{"formula": "strontium palladium antimonide (SrPdSb)", "sg": "I41md, #109", "case": "(100) face, t_film = 6.7 Å", "xc": "HSE06 hybrid DFT", "remark": "doubtful", "average DOS within approximately ±0.2 eV of the Fermi level [states/eV per atom]": 0.539}
{"formula": "tantalum iron boride (TaFeB)", "sg": "P-62m, #189", "case": "(10-10) face, t_film = 10.2 Å", "xc": "DFT (PBEsol)", "average DOS within approximately ±0.2 eV of the Fermi level [states/eV per atom]": 0.567, "spin polarization near EF [%]": 3.55, "highest spin moment of any atom [μB]": 0.791}
{"formula": "Sc-Zn-Sn compound ScZnSn", "sg": "Pnma, #62", "case": "(001) face, t_film = 12.3 Å", "xc": "r2SCAN meta-GGA", "average DOS within approximately ±0.2 eV of the Fermi level [states/eV per atom]": 0.505}
{"formula": "YPdGa", "sg": "Pnma", "case": "(001) surface, 15.0 Å film", "xc": "DFT (PBEsol)", "average DOS within approximately ±0.2 eV of the Fermi level [states/eV per atom]": 0.606}
{"formula": "RhPtGe2", "sg": "Pmn21", "case": "(100) surface, 9.1 Å film", "xc": "r2SCAN+rVV10", "average DOS within approximately ±0.2 eV of the Fermi level [states/eV per atom]": 0.453}
{"formula": "Ag", "case": "(311) film, about 10 Å thick", "xc": "r2SCAN meta-GGA", "average DOS within approximately ±0.2 eV of the Fermi level [states/eV per atom]": 0.262}
{"formula": "Zr-Au-Ga compound ZrAuGa", "sg": "Pnma, #62", "case": "(010) face, t_film = 8.0 Å", "xc": "WC", "average DOS within approximately ±0.2 eV of the Fermi level [states/eV per atom]": 0.968}
{"formula": "AsHf2NiP", "sg": "P63/mmc, #194", "xc": "HSE06 hybrid DFT", "average DOS within approximately ±0.2 eV of the Fermi level [states/eV per atom]": 0.163}